| Compound | Symmetry | Case | Theory | Result |
|---|---|---|---|---|
| Ti₃CN₂ (1 0 0) | #129 | thickness t = 6.0 Å | r2SCAN | average nearest-neighbor distance 2.006 Å; film thickness (nucleus to nucleus) 4.558 Å; smallest interatomic separation 1.967 Å |
| Pb2CdSnSe4 | R3m | (11-20) surface, 10.5 Å film | PBEsol | surface formation energy 0.4 J/m² |
| TlAuI6 | C2/m | (100) surface, 7.2 Å film | LDA | WF 6.0 eV |
| W₃Ta₃C₂N₄ | #156 | vanadium substitutional on tungsten (site 2 of 3), with 16.7% vanadium | PBEsol+DMFT | largest persistent d-electron local moment in the paramagnet 0.179 μB; max. d-shell μ_inst 1.717 μB |